Simulation summary

Calculations on the reaction Ru(tmm)(CO)3 → Ru(tmm)(CO)2* + CO (Ru(tmm)(CO)3 = tricarbonyl(trimethylenemethane)ruthenium) at a full inhibitor layer of butylphosphonic acid (bound by BuPO3H2 + OH* → PC4H10O3* + H2O; 1.4 per nm²) on amorphous WO$_3$ slab with a surface OH density of 4.1 per nm², modeling the native oxide on tungsten (1.46 nm² cell) with r2SCAN+rVV10 (remark: not checked against measurements; an unconfirmed saddle; one patch of a glass that a learned potential made) yield an E$_{TS}$ relative to the separated reactants of 0.99 eV, an energy barrier with respect to the adsorbed state of 1.73 eV and a ΔE$_{TS}$, inhibited minus uninhibited surface, each at its best site of 0.05 eV.

Calculations on the reaction MoF6 → MoF5* + F* at a full inhibitor layer of (dimethylamino)trimethylsilane (bound by SiMe3(NMe2) + H* → SiC3H9* + C2H7N; 2.8 per nm²) on amorphous SiO$_2$ with 4.1 OH/nm² (1.45 nm² cell) with r2SCAN+rVV10 (remark: not checked against measurements; from a constrained structure, not a true saddle; includes a rearrangement of the surface; one patch of a glass that a learned potential made; the slab has a lower form) yield an E$_{TS}$ relative to the separated reactants of 0.52 eV and an energy barrier with respect to the adsorbed state of 0.88 eV.

Calculations on the reaction O-[C3H9Si]* + Hf(MeCp)2Me2 → O-Hf(MeCp)2Me* + [C3H9Si]Me (Hf(MeCp)2Me2 = dimethylbis(methylcyclopentadienyl)hafnium) at a full inhibitor layer of (dimethylamino)trimethylsilane (bound by SiMe3(NMe2) + H* → SiC3H9* + C2H7N; 2.5 per nm²) on amorphous HfO$_2$ with 6.7 OH/nm² (1.19 nm² cell) with rev-vdW-DF2//r2SCAN+rVV10 (remark: not checked against measurements; from a constrained structure, not a true saddle; one patch of a glass that a learned potential made) yield an E$_{TS}$ relative to the separated reactants of 3.13 eV and an energy barrier with respect to the adsorbed state of 3.79 eV.

With ωB97M-V//r2SCAN+rVV10, we obtain for the reaction Ru(chd)(CO)3 → RuC9H8O3(NH2)* (in which the surface's Si-N bond parts, with what it took from the surface in brackets; Ru(chd)(CO)3 = tricarbonyl(1,3-cyclohexadiene)ruthenium) at a full inhibitor layer of butanal (bound by butanal → C4H8O*; 0.9 per nm²) on amorphous Si$_3$N$_4$, surface groups: 4.3 NH$_2$/nm² + 4.3 NH/nm² (1.16 nm² cell) (remark: not checked against measurements; its edge-sharing tetrahedra may be unusually reactive; one patch of a glass that a learned potential made; the slab has a lower form) an E$_{TS}$ relative to the separated reactants of 0.72 eV, an energy barrier with respect to the adsorbed state of 1.60 eV, a ΔE$_{TS}$, inhibited minus uninhibited surface, each at its best site of -0.25 eV and a ΔE, separated reactants → adsorbed products of 0.29 eV.

Calculations on the reaction Si-C + HCl → Si-Cl + H-C of one molecule with one Si-C bond in Si$_{36}$N$_{22}$C$_{28}$H$_{54}$ model of a-SiCN:H at 39 at% H (lowest found in a search over such bonds) with r2SCAN on r2SCAN+rVV10 geometries (remark: barely checked against measurements; the glass is a bond-switching model; probably about 0.2 eV too low, to judge by coupled cluster on molecules; the molecule may have easier ways to react) yield a transition-state energy relative to the gas-phase molecule and pristine glass of 0.17 eV.

With optB88-vdW//r2SCAN+rVV10, we obtain for the reaction [C2H3O2]* + Mo(C6H6)2 → [C2H3O2]Mo(C6H6)* + C6H6 at a full inhibitor layer of acetic acid (bound by AcOH → C2H3O2* + ½ H2; 7.4 per nm²) on bare tungsten(110) (1.48 nm² cell) (remark: not checked against measurements; a lower path may exist; a structure isn't fully relaxed; from a constrained structure, not a true saddle) an E$_{TS}$ relative to the separated reactants of 1.93 eV.

With r2SCAN+rVV10, we obtain for the reaction [C5H6O2]H* + Hf(MeCp)2Me(OMe) → [C5H6O2]Hf(MeCp)2(OMe)* + CH4 (Hf(MeCp)2Me(OMe) = methoxo(methyl)bis(methylcyclopentadienyl)hafnium) at a full inhibitor layer of acetylacetone (enol) (bound by Hacac → C5H7O2* + ½ H2; 2.5 per nm²), less one molecule per cell, on bare ruthenium(0001) (1.57 nm² cell) (remark: not checked against measurements) an E$_{TS}$ relative to the separated reactants of 0.33 eV, an energy barrier with respect to the adsorbed state of 1.62 eV, a ΔE, separated reactants → adsorbed products of -2.28 eV and an overall reaction energy, separated reactants to separated products of -2.10 eV.

Calculations on the reaction Hf(NMe2)4 → Hf(NMe2)3* + NMe2* (Hf(NMe2)4 = tetrakis(dimethylamido)hafnium) at a full inhibitor layer of butylamine (bound by BuNH2 → C4H10N* + ½ H2; 6.1 per nm²), less one molecule per cell, on bare Cu(111) (1.48 nm² cell) with r2SCAN+rVV10 (remark: not checked against measurements; a surface atom is drawn up, over an unknown barrier; from a constrained structure, not a true saddle; the inhibitors move aside, over an unknown barrier) yield an E$_{TS}$ relative to the separated reactants of 3.34 eV and an energy barrier with respect to the adsorbed state of 3.98 eV.

With rev-vdW-DF2//r2SCAN+rVV10, we obtain for the reaction [C4H7O]* + Mo(PhEt)2 → [C4H7O]Mo(PhEt)* + PhEt (Mo(PhEt)2 = bis(ethylbenzene)molybdenum) at a full inhibitor layer of butanal (bound by butanal → C4H7O* + ½ H2; 5.6 per nm²), less one molecule per cell, on pristine TiN(100) (1.78 nm² cell) (remark: not checked against measurements; from a constrained structure, not a true saddle; the true top may be higher) an E$_{TS}$ relative to the separated reactants of 0.80 eV and an energy barrier with respect to the adsorbed state of 1.57 eV.

Calculations on the reaction Mo(CO)6 → Mo(CO)5* + CO at a full inhibitor layer of 2,2,6,6-tetramethyl-3,5-heptanedione (enol) (bound by Hthd + OH* → C11H19O2* + H2O; 1.8 per nm²) on amorphous Al$_2$O$_3$ with 7.2 OH/nm² (1.11 nm² cell) with rev-vdW-DF2//r2SCAN+rVV10 (remark: not checked against measurements; a structure isn't fully relaxed; from a constrained structure, not a true saddle; one patch of a glass that a learned potential made; the slab has a lower form) yield an E$_{TS}$ relative to the separated reactants of 4.66 eV and an energy barrier with respect to the adsorbed state of 4.98 eV.

With r2SCAN on r2SCAN+rVV10 geometries, we obtain for the reaction Si-C + H2O → Si-OH + H-C of one molecule with one Si-C bond in Si$_{46}$N$_{32}$C$_{26}$H$_{28}$ model of a-SiCN:H at 21 at% H (at one 1.9 Å bond picked as typical, with the attacked Si bonded to 2 N and 2 C, and the leaving C to 2 H and 2 Si at angles of 107°, 110° and 112° to the bond) (remark: barely checked against measurements; the glass is a bond-switching model; this glass's gap and easiest reactions may be those of defects; probably about 0.2 eV too low, to judge by coupled cluster on molecules) a transition-state energy relative to the gas-phase molecule and pristine glass of 2.56 eV.

With r2SCAN+rVV10, we obtain for the reaction Zr-O + H2O → Zr-OH + H-O of one molecule with one Zr-O bond in glassy ZrO$_2$ (at one 2.05 Å bond picked as typical, with the attacked Zr bonded to 7 O, and the leaving O to 3 Zr at angles of 98° and 140° to the bond) (remark: barely checked against measurements; a learned potential made the glass; other bonds change too; probably about 0.2 eV too low, to judge by coupled cluster on molecules; the search is unsure in glasses with a metal; the attacked bond doesn't fully break) a transition-state energy relative to the gas-phase molecule and pristine glass of 1.58 eV and an activation energy E$_a$ from the lowest-energy pre-reaction state at the bond of 0.16 eV.

With rev-vdW-DF2//r2SCAN+rVV10, we obtain for the reaction MoCl5 → MoCl4* + Cl* at a full inhibitor layer of imidazole (bound by imidazole → C3H3N2* + ½ H2; 5.9 per nm²) on bare molybdenum(110) (1.54 nm² cell) (remark: not checked against measurements) an E$_{TS}$ relative to the separated reactants of -1.51 eV and a ΔE, separated reactants → adsorbed products of -2.77 eV.